Relaxed structures from a DFT study of Al(N(CH3)2)2(EtCp) adsorbed on Al/Ru-terminated RuAl(110)

They can include metastable forms and reference structures, such as a clean host or a free molecule. Learned potentials proposed many of the starting structures, and made any amorphous part.

A slab (Al57C11H21N2Ru56), relaxed in rev-vdW-DF2 with the first 56 atoms held:
147
Lattice="14.6617 0 0 -4.8872 12.0953 0 0 0 25" pbc="T T F"
Al 3.665 0 6
Al 10.996 0 6
Ru 1.222 0.864 6
Ru 8.553 0.864 6
Al 6.109 1.728 6
Al 13.44 1.728 6
Ru 3.665 2.592 6
Ru 10.996 2.592 6
Al 1.222 3.456 6
Al 8.553 3.456 6
Ru -1.222 4.32 6
Ru 6.109 4.32 6
Al 3.665 5.184 6
Al 10.996 5.184 6
Ru 1.222 6.048 6
Ru 8.553 6.048 6
Al -1.222 6.912 6
Al 6.109 6.912 6
Ru 3.665 7.776 6
Ru 10.996 7.776 6
Al 1.222 8.639 6
Al 8.553 8.639 6
Ru -1.222 9.503 6
Ru 6.109 9.503 6
Al -3.665 10.367 6
Al 3.665 10.367 6
Ru 1.222 11.231 6
Ru 8.553 11.231 6
Al 0 0 8.116
Al 7.331 0 8.116
Ru 4.887 0.864 8.116
Ru 12.218 0.864 8.116
Al 2.444 1.728 8.116
Al 9.774 1.728 8.116
Ru 0 2.592 8.116
Ru 7.331 2.592 8.116
Al 4.887 3.456 8.116
Al 12.218 3.456 8.116
Ru 2.444 4.32 8.116
Ru 9.774 4.32 8.116
Al 0 5.184 8.116
Al 7.331 5.184 8.116
Ru -2.444 6.048 8.116
Ru 4.887 6.048 8.116
Al 2.444 6.912 8.116
Al 9.774 6.912 8.116
Ru 0 7.776 8.116
Ru 7.331 7.776 8.116
Al -2.444 8.639 8.116
Al 4.887 8.639 8.116
Ru 2.444 9.503 8.116
Ru 9.774 9.503 8.116
Al 0 10.367 8.116
Al 7.331 10.367 8.116
Ru -2.444 11.231 8.116
Ru 4.887 11.231 8.116
Al 3.654 0 10.233
Al 11.012 0.015 10.213
Ru 1.228 0.855 10.214
Ru 8.555 0.856 10.21
Al 6.114 1.736 10.213
Ru 3.668 2.6 10.218
Ru 10.985 2.6 10.213
Al 1.205 3.447 10.206
Al 8.538 3.45 10.197
Ru -1.227 4.329 10.208
Ru 6.106 4.324 10.212
Al 3.671 5.191 10.196
Al 10.991 5.196 10.2
Ru 8.538 6.047 10.2
Ru 1.23 6.051 10.201
Al -1.227 6.92 10.209
Al 6.099 6.913 10.213
Ru 3.661 7.777 10.211
Ru 10.987 7.781 10.211
Al 1.221 8.649 10.211
Al 8.558 8.651 10.228
Ru -1.228 9.518 10.206
Ru 6.104 9.505 10.213
Al 3.656 10.363 10.198
Ru 1.222 11.246 10.202
Ru 8.561 11.229 10.216
Al 13.438 1.738 10.288
Al -3.665 10.366 10.296
Al -0.005 0.027 12.24
Al 7.332 0.005 12.345
Ru 4.896 0.874 12.296
Al 2.415 1.724 12.313
Al 9.774 1.7 12.327
Ru 7.349 2.603 12.309
Al 12.225 3.437 12.267
Ru 2.465 4.325 12.274
Ru 9.753 4.308 12.268
Al 0.019 5.185 12.287
Al 7.31 5.195 12.348
Ru 4.864 6.041 12.312
Ru 12.209 6.046 12.319
Al 2.432 6.915 12.344
Al 9.76 6.876 12.294
Ru 0.001 7.771 12.288
Ru 7.319 7.777 12.292
Al -2.455 8.649 12.273
Al 4.895 8.627 12.347
Ru 2.464 9.503 12.31
Al 0.048 10.36 12.299
Al 7.339 10.397 12.31
Ru 4.873 11.21 12.279
Al 4.901 3.452 12.353
Ru 12.216 0.863 12.475
Ru 0.011 2.626 12.477
Ru 9.734 9.436 12.497
Ru -2.361 11.236 12.502
H -1.897 5.702 14.255
C 12.437 1.94 14.446
C -1.001 2.801 14.485
Al -4.093 10.954 14.453
C 12.825 0.561 14.589
C 0.129 1.897 14.558
H 11.491 2.312 14.849
N 9.717 9.283 14.775
N -2.228 11.157 14.782
C 14.316 0.492 14.946
H 11.422 8.005 14.92
H -1.627 9.107 14.894
H 7.78 10.134 15.028
H 4.202 0.492 15.095
H 2.559 1.173 15.062
H 1.023 2.282 15.054
H 7.824 8.355 15.052
H 7.245 11.972 15.081
H 11.578 4.679 15.175
C 12.593 5.097 15.199
H 9.865 7.204 15.187
H -0.338 10.279 15.199
H 0.012 4.519 15.283
C 3.149 0.313 15.39
C -0.981 4.044 15.366
C 10.43 8.139 15.364
C 8.365 9.272 15.361
C -1.413 10.075 15.36
H -2.018 5.843 16.008
H 14.361 0.453 16.065
H -1.055 3.669 16.409
H 3.105 0.252 16.497
H 10.535 8.269 16.46
H 8.418 9.286 16.468
H -1.585 9.999 16.452

A slab (Al57C11H21N2Ru56), relaxed in rev-vdW-DF2 with the first 56 atoms held:
147
Lattice="14.6617 0 0 -4.8872 12.0953 0 0 0 25" pbc="T T F"
Al 3.665 0 6
Al 10.996 0 6
Ru 1.222 0.864 6
Ru 8.553 0.864 6
Al 6.109 1.728 6
Al 13.44 1.728 6
Ru 3.665 2.592 6
Ru 10.996 2.592 6
Al 1.222 3.456 6
Al 8.553 3.456 6
Ru -1.222 4.32 6
Ru 6.109 4.32 6
Al 3.665 5.184 6
Al 10.996 5.184 6
Ru 1.222 6.048 6
Ru 8.553 6.048 6
Al -1.222 6.912 6
Al 6.109 6.912 6
Ru 3.665 7.776 6
Ru 10.996 7.776 6
Al 1.222 8.639 6
Al 8.553 8.639 6
Ru -1.222 9.503 6
Ru 6.109 9.503 6
Al -3.665 10.367 6
Al 3.665 10.367 6
Ru 1.222 11.231 6
Ru 8.553 11.231 6
Al 0 0 8.116
Al 7.331 0 8.116
Ru 4.887 0.864 8.116
Ru 12.218 0.864 8.116
Al 2.444 1.728 8.116
Al 9.774 1.728 8.116
Ru 0 2.592 8.116
Ru 7.331 2.592 8.116
Al 4.887 3.456 8.116
Al 12.218 3.456 8.116
Ru 2.444 4.32 8.116
Ru 9.774 4.32 8.116
Al 0 5.184 8.116
Al 7.331 5.184 8.116
Ru -2.444 6.048 8.116
Ru 4.887 6.048 8.116
Al 2.444 6.912 8.116
Al 9.774 6.912 8.116
Ru 0 7.776 8.116
Ru 7.331 7.776 8.116
Al -2.444 8.639 8.116
Al 4.887 8.639 8.116
Ru 2.444 9.503 8.116
Ru 9.774 9.503 8.116
Al 0 10.367 8.116
Al 7.331 10.367 8.116
Ru -2.444 11.231 8.116
Ru 4.887 11.231 8.116
Ru 1.213 0.874 10.216
Ru 8.552 0.867 10.212
Al 6.116 1.734 10.197
Al 13.428 1.736 10.193
Ru 3.673 2.588 10.207
Ru 10.981 2.594 10.201
Al 1.222 3.468 10.194
Al 8.542 3.456 10.213
Ru -1.234 4.329 10.205
Ru 6.103 4.319 10.212
Al 3.663 5.189 10.21
Al 11 5.196 10.23
Ru 8.547 6.047 10.213
Ru 1.215 6.065 10.204
Al 6.1 6.907 10.199
Ru 3.666 7.788 10.203
Ru 11.004 7.772 10.214
Al 1.214 8.641 10.233
Al 8.567 8.652 10.212
Ru -1.214 9.492 10.211
Ru 6.114 9.498 10.21
Al 3.672 10.375 10.212
Ru 1.225 11.24 10.217
Ru 8.547 11.239 10.216
Al -1.242 12.082 10.206
Al 6.102 12.093 10.198
Al -1.222 6.91 10.294
Al -3.661 10.379 10.289
Al -2.444 8.656 12.237
Ru 4.904 0.86 12.273
Ru 12.213 0.86 12.282
Al 2.456 1.722 12.3
Al 9.76 1.738 12.347
Ru -0.003 2.595 12.281
Ru 7.308 2.582 12.313
Al 12.203 3.421 12.298
Al 4.871 3.456 12.348
Ru 2.427 4.302 12.29
Ru 9.762 4.319 12.294
Al -0.014 5.2 12.269
Al 7.335 5.169 12.348
Ru 4.902 6.041 12.309
Al 2.492 6.898 12.299
Al 9.784 6.936 12.311
Ru 7.319 7.751 12.28
Al 4.896 8.642 12.345
Ru 2.463 9.51 12.298
Al 7.337 10.341 12.327
Al -0.016 10.355 12.309
Ru 4.915 11.246 12.307
Al -4.88 12.076 12.289
Al 2.461 12.09 12.351
Ru 12.182 5.977 12.5
Ru 0.087 7.781 12.499
Ru 9.782 9.496 12.46
Ru -2.412 11.25 12.486
C 10.003 10.571 14.427
Al -1.633 7.503 14.456
C -3.439 11.436 14.5
C 10.39 9.193 14.575
C -2.313 10.541 14.601
H 0.774 1.405 14.686
N 12.191 5.825 14.776
N 0.231 7.72 14.775
H 9.057 10.948 14.829
H 3.374 1.384 14.94
H -0.769 4.535 14.904
H 0.837 5.672 14.906
H 10.255 6.675 15.042
C -2.786 9.127 14.953
H 0.129 9.834 15.038
H 10.301 4.896 15.073
H 9.693 8.511 15.063
H 1.772 9.156 15.067
H -1.408 10.915 15.081
H 12.335 3.746 15.197
H 2.127 6.851 15.19
C 1.338 0.648 15.277
C -1.754 4.679 15.361
C 10.843 5.815 15.374
C 1.053 6.646 15.359
C 0.721 8.977 15.37
C 2.654 1.247 15.765
H -2.759 9.068 16.072
H 0.697 0.441 16.157
H 2.484 2.234 16.221
H 3.13 0.602 16.519
H -1.632 4.814 16.454
H 10.906 5.833 16.481
H 0.887 6.582 16.453
H 0.684 8.926 16.477

A slab (Al57C11H21N2Ru56), relaxed in rev-vdW-DF2 with the first 56 atoms held:
147
Lattice="14.6617 0 0 -4.8872 12.0953 0 0 0 25" pbc="T T F"
Al 3.665 0 6
Al 10.996 0 6
Ru 1.222 0.864 6
Ru 8.553 0.864 6
Al 6.109 1.728 6
Al 13.44 1.728 6
Ru 3.665 2.592 6
Ru 10.996 2.592 6
Al 1.222 3.456 6
Al 8.553 3.456 6
Ru -1.222 4.32 6
Ru 6.109 4.32 6
Al 3.665 5.184 6
Al 10.996 5.184 6
Ru 1.222 6.048 6
Ru 8.553 6.048 6
Al -1.222 6.912 6
Al 6.109 6.912 6
Ru 3.665 7.776 6
Ru 10.996 7.776 6
Al 1.222 8.639 6
Al 8.553 8.639 6
Ru -1.222 9.503 6
Ru 6.109 9.503 6
Al -3.665 10.367 6
Al 3.665 10.367 6
Ru 1.222 11.231 6
Ru 8.553 11.231 6
Al 0 0 8.116
Al 7.331 0 8.116
Ru 4.887 0.864 8.116
Ru 12.218 0.864 8.116
Al 2.444 1.728 8.116
Al 9.774 1.728 8.116
Ru 0 2.592 8.116
Ru 7.331 2.592 8.116
Al 4.887 3.456 8.116
Al 12.218 3.456 8.116
Ru 2.444 4.32 8.116
Ru 9.774 4.32 8.116
Al 0 5.184 8.116
Al 7.331 5.184 8.116
Ru -2.444 6.048 8.116
Ru 4.887 6.048 8.116
Al 2.444 6.912 8.116
Al 9.774 6.912 8.116
Ru 0 7.776 8.116
Ru 7.331 7.776 8.116
Al -2.444 8.639 8.116
Al 4.887 8.639 8.116
Ru 2.444 9.503 8.116
Ru 9.774 9.503 8.116
Al 0 10.367 8.116
Al 7.331 10.367 8.116
Ru -2.444 11.231 8.116
Ru 4.887 11.231 8.116
Ru 1.213 0.874 10.216
Ru 8.552 0.867 10.212
Al 6.116 1.734 10.197
Al 13.428 1.735 10.193
Ru 3.673 2.587 10.207
Ru 10.981 2.594 10.201
Al 1.222 3.467 10.194
Al 8.542 3.456 10.213
Ru -1.235 4.328 10.204
Ru 6.103 4.318 10.212
Al 3.663 5.189 10.21
Al 11 5.196 10.229
Ru 8.547 6.047 10.213
Ru 1.216 6.064 10.204
Al 6.101 6.907 10.2
Ru 3.667 7.788 10.202
Ru 11.005 7.772 10.214
Al 1.215 8.641 10.233
Al 8.568 8.652 10.213
Ru -1.213 9.491 10.212
Ru 6.115 9.498 10.211
Al 3.672 10.374 10.213
Ru 1.225 11.239 10.218
Ru 8.548 11.239 10.217
Al -1.242 12.081 10.205
Al 6.102 12.092 10.198
Al -1.222 6.909 10.294
Al -3.66 10.378 10.289
Al -2.441 8.653 12.239
Ru 4.904 0.858 12.273
Ru 12.214 0.858 12.283
Al 2.456 1.722 12.299
Al 9.761 1.737 12.347
Ru -0.003 2.594 12.282
Ru 7.309 2.581 12.313
Al 12.203 3.418 12.296
Al 4.871 3.454 12.348
Ru 2.428 4.301 12.29
Ru 9.762 4.318 12.293
Al -0.014 5.197 12.267
Al 7.336 5.168 12.348
Ru 4.903 6.04 12.309
Al 2.494 6.897 12.298
Al 9.784 6.937 12.311
Ru 7.32 7.75 12.28
Al 4.897 8.641 12.345
Ru 2.464 9.509 12.299
Al 7.339 10.339 12.329
Al -0.014 10.351 12.31
Ru 4.915 11.245 12.307
Al -4.879 12.076 12.289
Al 2.462 12.089 12.352
Ru 12.181 5.973 12.498
Ru 0.089 7.777 12.5
Ru 9.786 9.498 12.463
Ru -2.408 11.248 12.485
C 10.02 10.573 14.432
Al -1.631 7.49 14.454
C -3.417 11.43 14.503
C 10.399 9.192 14.577
C -2.297 10.529 14.598
H 0.807 1.401 14.697
N 12.186 5.815 14.775
N 0.234 7.699 14.776
H 9.077 10.956 14.833
H 3.411 1.363 14.925
H -0.78 4.516 14.9
H 0.827 5.645 14.894
H 10.253 6.674 15.044
C -2.777 9.117 14.951
H 10.291 4.895 15.069
H 9.699 8.513 15.066
H 1.784 9.121 15.082
H 0.145 9.811 15.053
H -1.387 10.896 15.072
H 12.319 3.736 15.193
H 2.123 6.813 15.19
C 1.373 0.642 15.282
C -1.765 4.665 15.358
C 10.838 5.81 15.373
C 1.048 6.615 15.355
C 0.731 8.948 15.382
C 2.697 1.234 15.757
H -2.747 9.059 16.07
H 0.741 0.436 16.168
H 2.538 2.222 16.212
H 0.879 6.543 16.448
H 3.177 0.588 16.508
H -1.641 4.798 16.451
H 10.901 5.825 16.479
H 0.691 8.89 16.488

A slab (Al57C11H21N2Ru56), relaxed in rev-vdW-DF2 with the first 56 atoms held:
147
Lattice="14.6617 0 0 -4.8872 12.0953 0 0 0 25" pbc="T T F"
Al 3.665 0 6
Al 10.996 0 6
Ru 1.222 0.864 6
Ru 8.553 0.864 6
Al 6.109 1.728 6
Al 13.44 1.728 6
Ru 3.665 2.592 6
Ru 10.996 2.592 6
Al 1.222 3.456 6
Al 8.553 3.456 6
Ru -1.222 4.32 6
Ru 6.109 4.32 6
Al 3.665 5.184 6
Al 10.996 5.184 6
Ru 1.222 6.048 6
Ru 8.553 6.048 6
Al -1.222 6.912 6
Al 6.109 6.912 6
Ru 3.665 7.776 6
Ru 10.996 7.776 6
Al 1.222 8.639 6
Al 8.553 8.639 6
Ru -1.222 9.503 6
Ru 6.109 9.503 6
Al -3.665 10.367 6
Al 3.665 10.367 6
Ru 1.222 11.231 6
Ru 8.553 11.231 6
Al 0 0 8.116
Al 7.331 0 8.116
Ru 4.887 0.864 8.116
Ru 12.218 0.864 8.116
Al 2.444 1.728 8.116
Al 9.774 1.728 8.116
Ru 0 2.592 8.116
Ru 7.331 2.592 8.116
Al 4.887 3.456 8.116
Al 12.218 3.456 8.116
Ru 2.444 4.32 8.116
Ru 9.774 4.32 8.116
Al 0 5.184 8.116
Al 7.331 5.184 8.116
Ru -2.444 6.048 8.116
Ru 4.887 6.048 8.116
Al 2.444 6.912 8.116
Al 9.774 6.912 8.116
Ru 0 7.776 8.116
Ru 7.331 7.776 8.116
Al -2.444 8.639 8.116
Al 4.887 8.639 8.116
Ru 2.444 9.503 8.116
Ru 9.774 9.503 8.116
Al 0 10.367 8.116
Al 7.331 10.367 8.116
Ru -2.444 11.231 8.116
Ru 4.887 11.231 8.116
Al 3.665 -0.001 10.213
Al 10.99 0 10.191
Ru 1.228 0.861 10.214
Ru 8.543 0.87 10.194
Al 6.105 1.723 10.211
Al 13.443 1.731 10.196
Ru 3.663 2.591 10.207
Ru 10.985 2.609 10.239
Al 1.215 3.46 10.191
Ru -1.24 4.338 10.228
Ru 6.107 4.299 10.205
Al 3.669 5.189 10.208
Ru 8.557 6.043 10.229
Ru 1.22 6.057 10.208
Al 6.101 6.896 10.195
Ru 11.005 7.745 10.203
Ru 3.665 7.786 10.205
Al 1.211 8.631 10.234
Al 8.557 8.643 10.213
Ru -1.2 9.504 10.188
Ru 6.11 9.495 10.208
Al -3.671 10.364 10.213
Al 3.674 10.375 10.213
Ru 1.228 11.229 10.2
Ru 8.552 11.23 10.215
Al 8.561 3.475 10.258
Al 10.993 5.181 10.278
Al -1.212 6.915 10.297
Al -2.458 8.682 12.155
Al 0.007 0.008 12.345
Ru 12.228 0.829 12.276
Ru 4.898 0.858 12.295
Al 2.471 1.723 12.348
Al 9.76 1.738 12.279
Ru 0.035 2.586 12.287
Ru 7.304 2.559 12.326
Al 12.251 3.421 12.284
Al 4.876 3.466 12.34
Ru 2.43 4.304 12.286
Al -0.009 5.21 12.273
Al 7.299 5.155 12.303
Ru 4.888 6.059 12.306
Al 2.465 6.905 12.316
Al 9.742 6.95 12.265
Ru 7.269 7.77 12.284
Al 4.855 8.664 12.35
Ru 2.442 9.516 12.295
Ru 9.752 9.52 12.343
Al 7.324 10.336 12.347
Al -0.012 10.369 12.295
Ru -2.455 11.253 12.322
Ru 4.915 11.261 12.302
Al 2.463 12.078 12.322
Ru 0.046 7.808 12.507
Ru 9.731 4.374 12.581
Ru 12.197 5.993 12.62
H 10.21 9.171 14.299
H -2.305 10.803 14.316
H 7.25 2.438 14.384
C 10.788 3.559 14.397
C 11.975 4.488 14.394
Al -1.668 7.605 14.393
C 9.948 5.676 14.471
C 11.447 5.842 14.629
H 10.921 2.506 14.664
C 9.577 4.297 14.7
H 9.259 6.478 14.758
N 0.166 7.44 14.818
H 12.885 4.162 14.906
H 0.029 5.31 14.895
H 1.675 5.948 15.093
H 0.746 9.467 15.121
H 8.602 1.706 15.32
C 7.837 2.493 15.345
C 0.61 6.135 15.334
C -2.07 10.278 15.327
H 2.027 8.278 15.39
N -2.581 8.939 15.361
C 10.652 8.951 15.36
H -0.983 10.325 15.442
H 7.616 4.635 15.458
C 0.948 8.47 15.526
C 8.415 3.881 15.565
H 11.737 6.274 15.619
H 10.217 7.994 15.667
H 10.243 9.754 15.995
H 7.102 2.24 16.124
H -2.548 10.924 16.084
H 0.494 6.098 16.435
H 8.764 3.952 16.615
H 0.728 8.458 16.612
